DFT results

HfSiO4 (I41/amd), Cu on Si's site by DD-RSH-CAM => distance from the Cu atom to its nearest neighbour, O (charge -2) 1.85 Å, displacement of the Cu atom from the lattice site (charge -2) 0.03 Å, distance from the Cu atom to its nearest neighbour, O (charge -3) 1.89 Å, displacement of the Cu atom from the lattice site (charge -3) 0.05 Å